{"compound": "SrPtTeO6", "space_group": "P312, #149", "system": "neutral Sr interstitial (Sr_i), 27-site supercell, all Δμ = 0 relative to the elemental phases", "method": "HSE06 hybrid DFT", "formation energy [eV]": -1.6}
{"compound": "Y2Nb2C3", "space_group": "P-1, #2", "system": "neutral C vacancy defect (VC) (next to 3 Nb and 3 Y), 35-site supercell, all Δμ = 0 relative to the elemental phases", "method": "MACE-MPA-0 (machine-learned potential)", "formation energy [eV]": 1.7}